Computed values

Calculations on Hf3SeS5 (P31m) with PET-OMAD-S+D3(BJ) (machine-learned potential) yield a B_0 of 47 GPa.